| formula | symmetry | functional | result |
|---|---|---|---|
| KCl4 | I41/amd | r2SCAN+rVV10 | formation energy -0.95 eV per atom |
| LiB3 | I-4m2 | DFT-r2SCAN | volume 7.8 Å³ per atom |